DFT results

Task: estimate the r2SCAN+U+rVV10 result for CuCs4Sb2Cl12 in C2/m, No. 12.
Answer: number of 5p electrons per cesium atom in filled states 6.0, cesium 5p band centre (filled states only, valence band top at zero) -7.25 eV, number of 3d electrons per copper atom in filled states 9.5, copper 3d band centre (filled states only, valence band top at zero) -3.28 eV, number of 5s electrons per antimony atom in filled states 1.9 and antimony 5s band centre (filled states only, valence band top at zero) -7.69 eV